Computed values

At the PBE+D3(BJ) level, ordered W$_{0.5}$Mo$_{0.5}$Se$_{2}$ (No. 187) ((0001) in-plane biaxial strain of +1.5%, no out-of-plane cell relaxation) shows a ⟨d$_{NN}$⟩ of 2.542 Å, a minimum distance from Mo to its nearest neighbors of 2.539 Å and a d$_{max}$ from Mo to its first coordination shell of 2.539 Å.